{"compound": "interfacial In dangling bond backed by two P and one O, with H added, in Al2O3 on In-terminated InP(001)", "system": "0.3 Å into InP from its cation-terminated (001) underside, which forms interface 2 with Al2O3", "method": "r2SCAN", "remark": "one site in one model; this method missed its lab check", "In-H bond length, charge state 0 [Å]": 1.748, "harmonic wavenumber of the In-H stretching vibration for charge state 0 [cm^-1]": 1695, "In-H stretching-mode wavenumber including anharmonicity, charge state 0 [cm^-1]": 1643, "harmonic ω(In-D) at charge state 0 [cm^-1]": 1204, "anharmonic fundamental In–²H stretch wavenumber, charge state 0 [cm^-1]": 1178}